DFT results

Crystal; System; Method; Remark; Result
the aqueous equilibrium C4H6NO4⁻ ⇌ C4H5NO4²⁻ + H⁺; ligand, in any protonation state: iminodiacetate; PBE0-D3(BJ)/SMD//B3LYP-D4 with no outer waters and a literature proton hydration energy; "the same calculation in ωB97M-V/SMD missed its lab check; the method's mean absolute error on like measurements is 3.8 log units"; pKa at 25 °C 13.4
gas-phase dissociative electron attachment e⁻ + RhH(chd) → Rh(chd) + H⁻; chd: 1,3-cyclohexadiene; r2SCAN-D4//ωB97X-D3(BJ); not checked against measurements; thermochemical threshold energy at 0 K 2.42 eV